First-principles data

- ZnS in F-43m, intrinsic stacking fault on (111), under 2% compressive biaxial strain in the plane: DFT (r2SCAN) (remark: not checked against measurements) fault energy 7.0 mJ/m²
- intrinsic stacking fault on the (111) plane of an fcc Cu₀.₉₁₇In₀.₀₈₃ random solid solution, solute atoms not allowed to segregate: RPBE on r²SCAN geometries (remark: the same calculation in r2SCAN missed its lab check) fault energy 7.4 mJ/m²
- cubic Cu₃Pd in Pm3̄m, coherent twin interface on the (111) plane: RPBE on r²SCAN geometries (remark: not checked against measurements) fault energy -8.0 mJ/m²
- intrinsic stacking fault on (111) in a random diamond-cubic Si0.5Ge0.5 alloy, solute atoms not allowed to segregate: HSE06 on r²SCAN geometries (remark: the same calculation in r2SCAN missed its lab check) fault energy 56.5 mJ/m²
- the I2 stacking fault on (0001) in a random wurtzite Al0.917Sc0.083N alloy, without segregation: PBEsol on r²SCAN geometries (remark: the same calculation in r2SCAN missed its lab check) fault energy 256 mJ/m²
- hexagonal Be in P6₃/mmc, extrinsic (extra-plane) stacking fault on (0001): DFT (r2SCAN) (remark: not checked against measurements) fault energy 835 mJ/m², fault energy before relaxation 883 mJ/m²
- CdS in F-43m, inclusion of four hexagonally stacked layers on (111), both faces together: HSE06 on r²SCAN geometries (remark: not checked against measurements) fault energy -22.5 mJ/m²
- cubic AlSb in F4̄3m, shifted (110) antiphase boundary, with an in-plane translation away from the ideal structure: HSE06 on r²SCAN geometries (remark: not checked against measurements) fault energy 513 mJ/m²
- SiC in P63mc, inversion domain boundary of the type IDB* on (10-10): PBEsol on r²SCAN geometries (remark: not checked against measurements) fault energy 478 mJ/m²
- cubic Al₃Sc in Pm3̄m, complex stacking fault lying in the (111) plane, R = 1/6[112̄]: PBEsol on r²SCAN geometries (remark: the same calculation in r2SCAN missed its lab check) fault energy 523 mJ/m²
- hexagonal ZnO in P6₃mc, extrinsic (extra-plane) stacking fault on (0001): DFT (r2SCAN) (remark: not checked against measurements) fault energy 103 mJ/m², fault energy before relaxation 104 mJ/m²
- hexagonal GaN in P6₃mc, (101̄0) IDB*, 3% out-of-plane tensile strain, with work against the resulting constant stress counted in the energy: LDA on r²SCAN geometries (remark: not checked against measurements) fault energy 297 mJ/m²
- cubic AlP in F4̄3m, ISF lying in the (111) plane: DFT (r2SCAN) fault energy 22.4 mJ/m², fault energy before relaxation 23.2 mJ/m²
- Si in P63/mmc, prismatic stacking fault on (11-20), with a shift of 1/2[1-101]: PBEsol on r²SCAN geometries (remark: not checked against measurements) fault energy 533 mJ/m²
- cubic RuAl in Pm3̄m, APB on (110), 1/2[11̄1] shift plus lateral slip off the ideal position, plane biaxially compressed by 2%: LDA on r²SCAN geometries (remark: the same calculation in r2SCAN missed its lab check) fault energy 568 mJ/m²
- cubic InAs in F4̄3m, APB on (110), translated parallel to the fault from the ideal position, 10×10²⁰ conduction electrons per cm³: HSE06 on r²SCAN geometries (remark: not checked against measurements; the cell has little or no gap) fault energy 407 mJ/m²
- cubic Ru in Fm3̄m, coherent twin interface on the (111) plane, εxx = εyy = +2%, with x and y in the plane: LDA on r²SCAN geometries (remark: not checked against measurements) fault energy -327 mJ/m²
- cubic GaAs in F4̄3m, ISF lying in the (111) plane, free-hole density of 10×10²⁰ /cm³: LDA on r²SCAN geometries (remark: not checked against measurements) fault energy 49.2 mJ/m²
- hexagonal InN in P6₃mc, intrinsic I2 fault on the (0001) plane, 3% out-of-plane tensile strain, with work against the resulting constant stress counted in the energy: HSE06 on r²SCAN geometries (remark: not checked against measurements) fault energy 75.1 mJ/m²
- cubic AlN in F4̄3m, APB on (110), with an in-plane translation away from the ideal structure: HSE06 on r²SCAN geometries (remark: not checked against measurements) fault energy 6199 mJ/m²
- cubic GaSb in F4̄3m, ISF lying in the (111) plane, ε∥ = −2% (biaxial, in-plane, tension positive): HSE06 on r²SCAN geometries (remark: not checked against measurements) fault energy 33.6 mJ/m²
- intrinsic stacking fault on the (111) plane of an fcc Cu₀.₈₃₃Ni₀.₁₆₇ random solid solution, solute atoms not allowed to segregate: RPBE on r²SCAN geometries (remark: the same calculation in r2SCAN missed its lab check) fault energy 56.6 mJ/m²
- cubic Cu₃Au in Pm3̄m, coherent twin interface on the (111) plane, εxx = εyy = +2%, with x and y in the plane: DFT (r2SCAN) (remark: not checked against measurements) fault energy 36.8 mJ/m²
- AlAs in F-43m, extrinsic stacking fault on (111): LDA on r²SCAN geometries (remark: not checked against measurements) fault energy 16.2 mJ/m²
- Rh in Fm-3m, intrinsic stacking fault on (111), under 3% tensile strain along the plane's normal, counting the work against that constant stress: LDA on r²SCAN geometries (remark: not checked against measurements) fault energy 221 mJ/m²
- cubic Nb in Im3̄m, coherent twin interface on the (112) plane, after in-plane translation away from the ideal configuration, under 2% in-plane biaxial compression: LDA on r²SCAN geometries (remark: not checked against measurements) fault energy 298 mJ/m²
- cubic CdTe in F4̄3m, ISF lying in the (111) plane, 2×10²⁰ e⁻/cm³ in the conduction band: LDA on r²SCAN geometries (remark: not checked against measurements) fault energy 15.9 mJ/m²
- cubic Ge in Fd3̄m, ISF lying in the (111) plane: LDA on r²SCAN geometries fault energy 72.4 mJ/m²
- hexagonal BN in P6₃mc, prismatic-plane stacking fault on (112̄0), R = 1/2[11̄01]: LDA on r²SCAN geometries (remark: not checked against measurements) fault energy 2434 mJ/m²
- cubic ZnSe in F4̄3m, shifted (110) antiphase boundary, with an in-plane translation away from the ideal structure: HSE06 on r²SCAN geometries (remark: not checked against measurements) fault energy 427 mJ/m²
- hexagonal Ti in P6₃/mmc, intrinsic I2 fault on the (0001) plane, 3% out-of-plane tensile strain, with work against the resulting constant stress counted in the energy: PBEsol on r²SCAN geometries (remark: not checked against measurements) fault energy 291 mJ/m²
- cubic RhAl in Pm3̄m, APB on (110), R = 1/2[11̄1], after lateral translation from the ideal configuration, normal strain ε = +3%, incl. work against the constant normal stress: RPBE on r²SCAN geometries (remark: the same calculation in r2SCAN missed its lab check) fault energy 379 mJ/m²